Calculated properties

1. PbGe3C2 (space group P3m1, No. 156): PET-OMat-S (machine-learned potential) cell volume per atom 18.4 Å^3/atom
2. CTe2 (space group Cmce): r2SCAN+D3(BJ) E_onset (α = 10 μm⁻¹) 1.368 eV, reflectance (589 nm) 41.25 %, optical constant n at 589 nm 3.126, extinction coefficient at 589 nm 2.064, optical constant n at 193 nm 2.099, extinction coefficient at 193 nm 0.769
3. TaWCo6 (space group Pmm2), +2% biaxial strain in the (001) plane: DFT-PBEsol cell volume per atom 11.7 Å^3/atom
4. Rh3P2 (space group P-4m2): DFT-PBEsol formation enthalpy -0.75 eV per atom
5. Cs5AuO2Te (space group P4/mmm), +1.5% uniaxial strain along [001], other dimensions held: DFT (r2SCAN) 50th-percentile optical transition energy 6.029 eV, total energy per atom referenced to zero strain 0.967 meV/atom, uniaxial stress (+ tensile, − compressive) 0.579 GPa
6. Au2AgSn4 (space group R-3m), at 3 GPa: DFT (r2SCAN) change in cell volume -3.562 %
7. HfNb3O8 (space group R-3m, No. 166), (0001) biaxial strain, ε = -1%: hybrid DFT (HSE06) calculated electronic band gap 0.00 eV
8. HfNb5MoN7 (space group I4mm, No. 107): MACE-MPA-0 (machine-learned potential) formation enthalpy -1.00 eV per atom
9. Ba4Sr6NiPd (space group Pmmm, No. 47): DFT-PBEsol mass density 3.670 g/cm3, average nearest-neighbor distance 3.395 Å, unit cell dimension a 4.371 Å, unit cell dimension b 5.895 Å, unit-cell parameter c 21.78 Å, mean bond length between the Ni site and its 6 nearest neighbours 2.940 Å
10. VPd7 (space group Fm-3m): optB86b-vdW near-Fermi-level density of states (DOS, window half-width ≈ 0.2 eV) 1.494 states/eV per atom, DOS spin polarization near EF 32.56 %, maximum local spin moment 1.492 Bohr magnetons
11. Cs2TiI6 (space group Fm-3m): N12 calculated minimum vertical band gap 0.867 eV
12. ordered Ga0.8Al0.2Sb (space group Cm, No. 8): PET-MAD-S 1.6 (machine-learned potential) bulk modulus B0 49 GPa
13. W3Co3Pt2 (space group Pmm2): hybrid DFT (HSE06) calculated electronic band gap 0.00 eV
14. MgSn3S2Se2 (space group R-3m, No. 166): DFT (r2SCAN) mass density 5.146 g/cm3, average nearest-neighbor distance 2.869 Å, unit cell dimension a 4.074 Å, unit-cell parameter c 40.57 Å, mean bond length between the Sn site and its 6 nearest neighbours 2.960 Å
15. CsNaBi2Ti4O12 (space group Amm2), -1.5% biaxial strain in the (001) plane, other dimensions held: hybrid DFT (HSE06) average nearest-neighbor distance 1.952 Å, smallest first-neighbour distance of sodium 2.434 Å, distance from Na to its farthest first-shell neighbor 2.585 Å
16. Rb4O8ICl3 (space group Imm2, No. 44), [010] axis strained uniaxially by -1%: DFT (r2SCAN) unit cell dimension a 6.476 Å, unit cell dimension b 15.51 Å, unit-cell parameter c 6.496 Å, mass density 3.578 g/cm3, average nearest-neighbor distance 1.970 Å, smallest first-neighbour distance of oxygen 1.573 Å